DFT-HSE06 run on Y₂CoPdC [#123] finished: enthalpy of formation = -0.52 eV per atom
RPA@r2SCAN run on Ta2V3Cr [R-3m] finished: enthalpy of formation = -0.17 eV per atom
DFT-PBEsol run on Cs2CdGeCl6 [Fm-3m] finished: enthalpy of formation = -1.46 eV per atom
SCAN run on Ga₂PSb [#122] (remark: doubtful: it includes the strain energy of another functional's geometry) finished: enthalpy of formation = -0.27 eV per atom
PET-OMat-S (machine-learned potential) run on ScRhPdCd [#216] finished: enthalpy of formation = -0.67 eV per atom
BEEF-vdW run on Ta₅Nb₃Au₂ [#38] finished: enthalpy of formation = -0.03 eV per atom
DFT-PBEsol run on CsAuZnTeSe [#12] finished: enthalpy of formation = -0.62 eV per atom
PET-OMAD-S (machine-learned potential) run on Cd₂GeSiAsP₃ [#1] finished: enthalpy of formation = -0.13 eV per atom
DFT-HSE06 run on Ag₂Cu₄AsPS₈ [#6] finished: enthalpy of formation = -0.32 eV per atom
r2SCAN+D3(BJ)-ATM run on LaHfSbO6 [P312] finished: enthalpy of formation = -2.98 eV per atom
HSE06+D3(BJ) run on NaSi [#156] (remark: doubtful: it includes the strain energy of another functional's geometry) finished: enthalpy of formation = 0.05 eV per atom
LAK run on B₂NP [#115] finished: enthalpy of formation = -0.39 eV per atom
rSCAN run on Cd₂Pt₃Si [#166] (remark: doubtful: it includes the strain energy of another functional's geometry) finished: enthalpy of formation = -0.51 eV per atom
DFT-PBEsol run on MgCdHgS₃ [#8] finished: enthalpy of formation = -0.73 eV per atom
BEEF-vdW run on Hf₂ZrTiS₄Se₄ [#12] finished: enthalpy of formation = -1.41 eV per atom
DFT-PBEsol run on YScCTe [#186] finished: enthalpy of formation = -0.91 eV per atom
r2SCAN+D3(BJ) run on TiSnS₃Te [#156] finished: enthalpy of formation = -0.85 eV per atom
DFT (LDA) run on SnIn4S7 [P-3m1] finished: enthalpy of formation = -0.63 eV per atom
DFT-HSE06 run on Ag₄SnSb [#99] finished: enthalpy of formation = 0.03 eV per atom
rVV10 run on ScZnAlO4 [R3m] (remark: doubtful: it includes the strain energy of another functional's geometry) finished: enthalpy of formation = -2.94 eV per atom
vdW-DF-cx run on VTe2 [P-6m2] (remark: doubtful: it includes the strain energy of another functional's geometry) finished: enthalpy of formation = -0.28 eV per atom
DFT-PBEsol run on LaHfN₂ [#166] finished: enthalpy of formation = -1.71 eV per atom
DFT (LDA) run on InAl2GaSb4 [I-4] finished: enthalpy of formation = -0.14 eV per atom
PET-OMat-S (machine-learned potential) run on TaC [#189] finished: enthalpy of formation = -0.20 eV per atom; vs experiment: TaC (Fm-3m): formation enthalpy = -143.6 kJ/mol (298 K)